DFT results

At the HSE06 level, Ni$_2$GeO$_6$ [C2/m, #12] shows a calculated band gap of 2.7 eV. At the vdW-DF3-opt1 level, MgHgTe2 [P-4m2] (-1% biaxial strain in the (001) plane) shows an energy relative to the unstrained cell of 0.771 meV/atom and a mean in-plane stress, positive in tension of -0.362 GPa. At the WC level, MgCdSe$_2$ [P$\bar{4}$m2, #115] ((001) in-plane biaxial strain of -2.4%) shows an energy relative to the unstrained cell of 4.483 meV/atom and a mean in-plane stress, positive in tension of -1.079 GPa. According to PET-MAD-S 1.6 (machine-learned potential), SnGe2Pb2 [Imm2] has a volume of 33 Å³ per atom. At the MS2 level, Sn$_2$Se$_3$Te [P$\bar{6}$m2, #187] (remark: doubtful: it includes the strain energy of another functional's geometry) shows an energy of formation of -0.1 eV per atom. According to PBEsol+D3(BJ), AgHg$_2$InSe$_2$S$_2$ [Cm, #8] (remark: doubtful: it includes the strain energy of another functional's geometry) has an energy of formation of -0.2 eV per atom. At the modified Tersoff (force field) level, hexagonal diamond elemental silicon ((10$\bar{1}$0) in-plane biaxial strain of -1.5%) shows an energy relative to the unstrained cell of 6.453 meV/atom and a mean in-plane stress, positive in tension of -3.513 GPa. At the PET-OMat-S (machine-learned potential) level, Y$_2$BiO$_2$ [I4/mmm, #139] (ε_[100] = +4.5%, uniaxial) (remark: without LO-TO splitting) shows a top optical phonon of 511 cm⁻¹. At the PBEsol level, V$_2$NbMoC$_3$ [R3m, #160] shows a density of states within about 0.2 eV of the Fermi level of 0.568 states/eV per atom, a shear modulus (Hill average) of 124.7 GPa, a Young's modulus (Hill average) of 325.3 GPa, an elastic constant C11 of 497.2 GPa, an elastic constant C12 of 161.4 GPa and an elastic constant C13 of 170.9 GPa. At the PBEsol level, PbTe$_3$ [P4/mmm, #123] shows a volume of 32 Å³ per atom. At the PBEsol level, CdZnSeTe [R3m, #160] ((10$\bar{1}$0) in-plane biaxial strain of +0.8%) shows a volume of 28 Å³ per atom. According to r²SCAN, Pb$_3$CdSe$_2$Te$_2$ [R3m, #160] has an energy of formation of -0.4 eV per atom. At the r²SCAN level, HfTaNbCu [F-43m] (on the lattice of HfTaNbIr) shows a resistivity at 300 K of 27 μΩ cm. At the PET-OMAD-S (machine-learned potential) level, SrMgNI [P6$_3$mc, #186] shows a volume of 21 Å³ per atom. At the PBEsol level, Y$_3$PdGa$_2$ [P4/mmm, #123] shows a density of states within about 0.2 eV of the Fermi level of 0.472 states/eV per atom, a shear modulus (Hill average) of 35.21 GPa, a Young's modulus (Hill average) of 92.03 GPa, an elastic constant C11 of 116.3 GPa, an elastic constant C12 of 63.24 GPa and an elastic constant C13 of 63.68 GPa. At the HISS level, LuSbO4 [I41/a] shows a calculated band gap of 5.6 eV. According to r²SCAN, Y₂ScNa₃O₆ [C2/m] has a static permittivity of 15. According to LAK, YIn$_2$GaN$_4$ [P3m1, #156] has a volume of 16 Å³ per atom. According to HSE06, ReSTe [F$\bar{4}$3m, #216] has a calculated smallest direct gap of 1.143 eV. At the r²SCAN level, cubic perovskite barium metasilicate shows a mean electron mass of 0.25 electron masses. At the PBEsol level, Zr$_2$MoRu [Fm$\bar{3}$m, #225] shows a density of states within about 0.2 eV of the Fermi level of 1.054 states/eV per atom, a mean Fermi velocity of 4.550 10⁵ m/s, a shear modulus (Hill average) of 67.64 GPa, a Young's modulus (Hill average) of 180.4 GPa, an elastic constant C11 of 308.4 GPa and an elastic constant C12 of 117.1 GPa. According to HSE06, AgHg2AlTe4 [I-42m] (at 1.5 GPa) has a calculated band gap of 1.0 eV. At the PBEsol level, Ga$_6$As$_5$N [P31m, #157] shows a bulk modulus of 80 GPa. At the r²SCAN level, SrZnGa$_2$O$_5$ [C2, #5] shows a lowest optical phonon at the zone centre (negative if imaginary) of 47.25 cm⁻¹, a mean electronic relative permittivity of 3.799 and a long-wavelength refractive index (mean over directions) of 1.949. According to rVV10, SnSeTe [P$\bar{3}$m1, #164] ((0001) in-plane biaxial strain of -1.5%) has a lattice constant a of 4.183 Å, a lattice constant c of 11.53 Å, a density of 6.183 g/cm³, a mean distance to the nearest neighbour of 2.964 Å, a shortest distance from Se to its first shell of neighbours of 2.895 Å and a longest distance from Se to its first shell of neighbours of 3.359 Å. According to PET-OMAD-S (machine-learned potential), In$_4$Al$_3$N$_6$As [R3m, #160] has a lowest optical phonon at the zone centre (negative if imaginary) of 36.52 cm⁻¹. According to optB86b-vdW, Ar (argon) [P6$_3$/mmc, #194] (at a pressure of 3 GPa) (remark: without LO-TO splitting) has a top optical phonon of 150 cm⁻¹. At the PBEsol+D3(BJ) level, InB3P2As2 [Cm] (remark: doubtful: it includes the strain energy of another functional's geometry) shows an energy of formation of 0.0 eV per atom. According to r²SCAN, RuSe2 [Pa-3] has a calculated band gap of 0.5 eV. As measured, it has a band gap of 0.9 eV. According to PBEsol+SOC, Co₄AgRuAl₄ [P2/m] has a calculated band gap of 0.0 eV. At the AM05 level, Pt$_2$AuZn$_3$ [P4/mmm, #123] (at a pressure of 3 GPa) shows a density of states within about 0.2 eV of the Fermi level of 0.259 states/eV per atom. At the r²SCAN level, Cs$_3$KLi$_2$P$_2$ [Pm, #6] (shear strain of +2.25% between the [001] and [010] directions) shows a mean distance to the nearest neighbour of 2.998 Å, a shortest distance from Cs to its first shell of neighbours of 3.577 Å and a longest distance from Cs to its first shell of neighbours of 4.641 Å.